According to r2SCAN+SOC, the (101) facet of Ti4SiBi2 (space group I4/mcm) (11.1 Å thick film) has a work function of 3.76 eV. According to BLYP, the (100) surface of SrIr2Si2 (space group I4/mmm) (4.1 Å film) has a work function of 3.26 eV. At the MS-B86bl level, the (010) facet of Ti5MoC6 (space group C2/m) (13.7 Å thick film) shows a work function of 3.22 eV. At the HSEsol level, a (100) film of CoCu2Al4 (about 12 Å thick (on the ordered crystal's own axes), with Mg for the outermost Al) shows a work function of 3.62 eV.